{"compound": "Nb2B3", "space_group": "Cmcm", "system": "(001) facet, 4.7 Å thick", "method": "DFT-PBEsol", "surface energy σ [J/m^2]": 3.50}
{"compound": "BaCaZnBi2", "space_group": "Cmc21", "system": "(100) facet, 9.5 Å thick", "method": "DFT-HSE06", "ionization energy [eV]": 3.74}
{"compound": "CaCu2Si", "space_group": "R-3m", "method": "PET-OMat-S (machine-learned potential)", "elastic stiffness coefficient c44 [GPa]": 19.77, "νH": 0.259, "longitudinal wave velocity of the polycrystalline aggregate [km s⁻¹]": 5.281, "aggregate shear-wave velocity VS [km s⁻¹]": 3.010, "Debye temperature from elastic wave velocities [K]": 380.0}
{"compound": "Zn4Se3Te", "space_group": "Pmm2", "system": "neutral H interstitial (H_i), pure-element reservoirs, 32-atom supercell", "method": "DFT (LDA)", "remark": "doubtful: it includes the strain energy of another functional's geometry", "formation energy [eV]": 1.67}
{"compound": "KAg2VO4", "space_group": "I-42m", "system": "(100) facet, 8.7 Å thick", "method": "DFT (LDA)", "ionization energy [eV]": 5.72}
{"compound": "Sr2MgPt2Sn3", "space_group": "Cm", "method": "DFT-HSE06", "computed band-gap energy [eV]": 0.00}
{"compound": "Bi2O2ClBr", "space_group": "P4mm", "system": "Pb substituting for Bi (site 2 of 2), 1 in 8", "method": "DFT (LDA)", "remark": "doubtful: the moment doesn't fit the electron count, so bands are partly filled on this k-mesh", "net spin magnetization integrated over the cell [Bohr magnetons]": 0.772, "maximum local spin moment [Bohr magnetons]": 0.131}
{"compound": "Ba5Sb4", "space_group": "Cmce", "system": "(001) surface, 4.5 Å film", "method": "DFT-PBEsol", "ionization energy [eV]": 2.67}
{"compound": "RhAsTe", "space_group": "Pca21", "system": "(100) facet, 9.2 Å thick", "method": "DFT-HSE06", "electron affinity χ [eV]": 4.70}
{"compound": "Rb2KAs", "space_group": "P63/mmc", "system": "(11-20) facet, 14.6 Å thick", "method": "DFT-r2SCAN", "ionization energy [eV]": 2.47}
{"compound": "Cd2ZnSe3", "space_group": "P31m", "system": "As at the Se position (AsSe) (next to 3 Cd and 1 Zn), substituted fraction x = 1/18", "method": "DFT-PBEsol", "remark": "doubtful: the moment doesn't fit the electron count, so bands are partly filled on this k-mesh", "net spin magnetization integrated over the cell [Bohr magnetons]": 0.500, "maximum local spin moment [Bohr magnetons]": 0.115}
{"compound": "Ni2Cu3Al4In", "space_group": "Cm", "method": "DFT (LDA)", "remark": "doubtful: it includes the strain energy of another functional's geometry", "formation energy referenced to the Cm phases of Ni2Cu3Al5 and Ni2Cu3In5 [meV atom⁻¹]": 50.42}
{"compound": "Sr2Mn4Si3Ge", "space_group": "Amm2", "method": "DFT-r2SCAN", "V/N [Å³/atom]": 19.9}
{"compound": "In7FeP8", "space_group": "P-4m2", "system": "far pair", "method": "MACE-MPA-0 (machine-learned potential)", "binding energy Eb of the defect pair (negative for attraction) [eV]": 0.127}
{"compound": "CdHg5S3Se3", "space_group": "Cm", "method": "DFT-PBEsol", "formation energy referenced to the R3m phases of Hg2SSe and Cd2SSe [meV atom⁻¹]": 4.576}
{"compound": "silver(I) sulfide", "space_group": "P212121", "system": "(001) facet, 3.5 Å thick", "method": "PBEsol+D3", "remark": "doubtful: it includes the strain energy of another functional's geometry", "surface energy σ [J/m^2]": 0.91}